According to r2SCAN ΔSCF on r2SCAN+rVV10 geometries, a C atom (bonded to H, O and 2 C) of intact adsorbed iPrOH on dehydrated a-SiO2 surface carrying free OH groups (1.4 per nm²) alongside strained, exposed Si atoms (surface coverage 0.69 nm⁻²) (remark: its lab check passed, but had no case like this; one small patch, and a learned potential made the glass; the surface is metastable, as it has a lower form; at best metastable, as a reacted form is lower) has a core-level C 1s binding energy (from the vacuum level of the adsorbate-free surface, calibrated to one measured line) of 293.63 eV.